Computed values

[r²SCAN ΔSCF on r²SCAN+rVV10 geometries] bare W(110), surface W atom (bonded to H and 10 W, and to C of the adsorbate; level with the adsorbate-free surface's top heavy atom; one of 4 alike) beside reacted InMe3 (split into CH3In (on W) and 2 × CH3 (on W)), coverage 0.88 per nm² (remark: its lab check passed, but had no case like this; other products may be lower): core-level W 4f7/2 binding energy (from the Fermi level, calibrated to one measured line) = 31.25 eV, core-level W 4f7/2 binding-energy shift (relative to the substrate's own line) = -0.14 eV, initial-state part of the W 4f7/2 shift (relative to the substrate's own line) = 0.06 eV, final-state (screening) part of the W 4f7/2 shift (relative to the substrate's own line) = -0.20 eV